{"compound": "Hf6N", "space_group": "P-31m, no. 162", "method": "r2SCAN meta-GGA", "formation enthalpy [eV/atom]": -0.6}